Simulation summary

[GGA-PBEsol] O diffusion along the Σ3 (112)[1-10] symmetric tilt grain boundary in fcc Al (remark: the same calculation in r2SCAN missed its lab check): ΔE for moving the solute from its most stable bulk Al site to the segregation site (negative = downhill) = -0.09 eV